Simulation summary

* Sr-Ag compound Sr2Ag, film, in (101) orientation,, slab thickness of about 10 Å: HSE06 electronic DOS in a window of about ±0.2 eV centered on the Fermi energy 0.768 states/eV per atom
* (100)-oriented tetragonal Sr-Ca-Ag compound SrCaAg surface (I4mm, no. 107), 7.6 Å slab: r2SCAN (remark: doubtful: the cells may differ in a second way, such as a distortion that only some of them made, so their differences needn't come from the stated change) electronic DOS in a window of about ±0.2 eV centered on the Fermi energy 0.777 states/eV per atom
* V-Pt compound VPt8, film, in (110) orientation,, ca. 12 Å thick, outermost platinum exchanged for nickel: r2SCAN (remark: doubtful) electronic DOS in a window of about ±0.2 eV centered on the Fermi energy 0.898 states/eV per atom, spin polarisation of the electronic states near the Fermi level -50.62 %, largest local spin magnetic moment μ_spin 0.818 μ_B
* (110)-oriented tetragonal Ru-Rh compound RuRh3 surface (P4/mmm, no. 123), 5.7 Å slab: r2SCAN electronic DOS in a window of about ±0.2 eV centered on the Fermi energy 1.413 states/eV per atom